Computed values

formula, space group, system, method, remark, result
niobium chromium nitride (Nb₃CrN₄), "Imm2, orthorhombic", -, PBEsol, -, volume 10.0 Å³/atom
Au-Cu-Sn compound AuCuSn₂, "R3, rhombohedral", +2% (0001) biaxial strain, PET-OMAD-S (machine-learned potential), -, volume 21.0 Å³/atom
weberite-type AlNiNa₂F₇, -, -, SevenNet-0 (machine-learned potential), -, bulk modulus 59 GPa
HgCdSTe, "P3m1, trigonal", -0.8% (0001) biaxial strain, revPBE, -, "energy relative to the unstrained cell 0.868 meV/atom; mean in-plane stress, positive in tension -0.518 GPa"
gallium aluminum antimonide (Ga₅AlSb₆), "P3m1, trigonal", "+1.5% equibiaxial strain in (11-20), other strain components zero", PBEsol, -, calculated band gap 0.00 eV
Mo₃WSe₂Te₆, "P3m1, trigonal", +2.4% (0001) biaxial strain, r²SCAN+rVV10, -, "energy relative to the unstrained cell 14.32 meV/atom; mean in-plane stress, positive in tension 3.791 GPa"
TiWAl, P-6m2, -, PW91, -, calculated band gap 0.00 eV
CdHgTe2, R3m, -, PBEsol, -, formation energy -0.27 eV/atom
Hf₃S₄Se₂, "P-3m1, trigonal", "+2% equibiaxial strain in (0001), other strain components zero", r2SCAN, -, calculated smallest direct gap 1.346 eV
PZT 50/50, "Amm2, orthorhombic", -, MACE-MPA-0 (machine-learned potential), doubtful: it relaxed to a cell whose proportions differ from the given one's by over 8%; without LO-TO splitting, highest zone-center phonon frequency 786 cm-1
MoNbSe₂Te₂, "P-6m2, hexagonal", -1% (0001) biaxial strain, optB88-vdW, -, "density of states within about 0.2 eV of the Fermi level 0.651 states/eV per atom; energy relative to the unstrained cell 2.434 meV/atom; mean in-plane stress, positive in tension -1.575 GPa"
Zr3MnNi2Si6, Immm, -, PBE, -, largest spin moment on one atom 0.000 μB